DFT results

At the rev-vdW-DF2 level, nitrogen trifluoride (space group I-43m, cubic) shows a mass per unit volume of 1.82 g/cm³ and an energy relative to competing phases of -469 meV per atom.
According to r²SCAN+rVV10, BiSiTe3 (space group R-3, rhombohedral) has a ΔH_f of -0.2 eV per atom.
At the PBEsol level, TaNb3C4 (space group Cmmm) shows a ΔH_f of -0.6 eV per atom.
According to r2SCAN, LaYO2(O2) (space group Cm, monoclinic) has a bulk modulus K of 141 GPa.